Computed values

[DFT (r2SCAN)] Al4P3As (space group Amm2) (remark: doubtful: it includes the strain energy of another functional's geometry): enthalpy of formation = -0.71 eV/atom
[PET-OMAD-S (machine-learned potential)] Zn4S3Se (space group P3m1), +1.2% shear strain between [0001] and [1-100]: E_strain = 0.237 meV atom⁻¹, shear stress = 0.321 GPa
[DFT (r2SCAN)] Mg4SnSiO8 (space group F-43m): enthalpy of formation = -2.72 eV/atom
[WC] HfMo2N3 (space group P6_3/mmc) (remark: doubtful: it includes the strain energy of another functional's geometry): enthalpy of formation = -0.87 eV/atom
[DFT (r2SCAN)] Zr3SiO8 (space group P4/mmm): enthalpy of formation = -3.06 eV/atom
[DFT-PBEsol] Sb3GaO4S2 (space group Amm2), at a pressure of 8 GPa: volume = 14.0 Å^3/atom
[DFT-PBEsol] Ni2Si (space group Fm-3m), using the Pd2Si cell parameters: density of states within about 0.2 eV of the Fermi energy = 0.837 states/eV per atom, Fermi velocity averaged over the Fermi surface = 3.951 10⁵ m/s, second-order elastic constant C11 = 46.70 GPa, second-order elastic constant C12 = 59.01 GPa, second-order elastic constant C44 = 40.44 GPa, largest on-site spin moment = 0.000 μ_B
[PET-OMat-S (machine-learned potential)] PbSnTe2 (space group R-3m): volume = 34.2 Å^3/atom
[MS2] MgCdW2O8 (space group P2), [001] axis strained uniaxially by +2.4% (remark: doubtful): directional harmonic mean hole mass ⟨1/m_h*⟩⁻¹ = 1.808 m0
[DFT (r2SCAN)] InLiS (space group C2/m), at a pressure of 4 GPa: density of states within about 0.4 eV of the Fermi energy = 0.123 states/eV per atom
[vdW-DF-cx] Mg2CdZn3O6 (space group Cm), [001] axis strained uniaxially by -0.75%: directional harmonic mean hole mass ⟨1/m_h*⟩⁻¹ = 0.733 m0, E_strain = 0.206 meV atom⁻¹, uniaxial stress σ (positive in tension) = -0.666 GPa
[DFT (r2SCAN)] HfZr2TiO8 (space group C222), [001] axis strained uniaxially by +1.6% (remark: without LO-TO splitting): highest Γ-point phonon frequency = 814 cm-1
[MACE-MPA-0 (machine-learned potential)] BaSnTe2 (space group R-3m): lowest optical-branch frequency at the BZ center (negative for an imaginary mode) = 25.36 cm-1
[SevenNet-l3i5 (machine-learned potential)] K3Ta2NbO9 (space group P4/mmm), shear strain of +6.75% between the [100] and [001] directions: lowest optical-branch frequency at the BZ center (negative for an imaginary mode) = -176.2 cm-1
[PET-OMat-S (machine-learned potential)] β-NaFeO2-type MgSiN2, [010] axis strained uniaxially by -1.2%: lowest optical-branch frequency at the BZ center (negative for an imaginary mode) = 208.9 cm-1
[r2SCAN+rVV10] Ta2WMo3 (space group Amm2), shear strain of +2.25% between the [001] and [100] directions: density of states within about 0.2 eV of the Fermi energy = 0.480 states/eV per atom
[DFT-PBEsol] MgCd2Se3 (space group Imm2) (remark: doubtful): mean electronic dielectric constant ε_∞ = 6.487, n_avg (long-wavelength limit, mean over directions) = 2.547
[PET-OMat-S+D3(BJ) (machine-learned potential)] WMoS2Se2 (space group P-6m2), +1% uniaxial strain along [1-100]: volume = 18.8 Å^3/atom
[DFT-PBEsol] LiMn2InTe4 (space group I-42m): effective mass of electrons = 0.79 m0
[DFT-PBE] KScTi2O6 (space group P4/mmm) (remark: doubtful): effective mass of electrons = 0.60 m0
[B3PW91] HfSSe (space group P3m1), -1% equibiaxial strain in (0001): theoretical smallest direct gap = 2.774 eV
[PET-MAD-S 1.6+D3(BJ) (machine-learned potential)] Na2CaOF2 (space group P4/mmm), [001] axis strained uniaxially by -0.5%: volume = 16.1 Å^3/atom
[DFT-PBE] Li2TaNbO6 (space group R-3), +2% biaxial strain in the (0001) plane: effective mass of electrons = 0.61 m0
[DFT-PBEsol] CsMnCl3 (space group R-3m), [1-100] axis strained uniaxially by +3% (remark: not the ground state; doubtful): directional harmonic mean hole mass ⟨1/m_h*⟩⁻¹ = 1.338 m0